Formula; Space group; Theory; Theoretical band gap E_g [eV]
hexagonal Rb3SeS2; P-62m, no. 189; GW (G₀W₀@HSE06); 3.7
monoclinic GdAsO3; Cm, no. 8; HSE06; 4.2
monoclinic barium silver zinc oxide BaAgZnO3; C2/m, no. 12; r2SCAN; 0.0
triclinic scandium molybdenum nitride Sc3MoN5; P1, no. 1; r2SCAN; 1.4
monoclinic yttrium gold phosphide YAu3P2; Cm, no. 8; r2SCAN+rVV10; 0.0
NaLiLu2(NO3)8; P1; GW (G₀W₀@r2SCAN); 8.0
cubic Rb4Ge3Si; P-43n, no. 218; HSE06; 1.6
triclinic ScHf(CN2)2N; P-1, no. 2; HSE06+D3; 3.7
GeBO3; C2; r2SCAN; 4.9
monoclinic gadolinium ruthenium oxide Gd3RuO6; P2_1/c, no. 14; r2SCAN; 0.5
tetragonal chromium selenide CrSe; I4/mmm, no. 139; HSE06; 1.1
rhombohedral MgSi(BO3)2; R-3, no. 148; r2SCAN; 6.7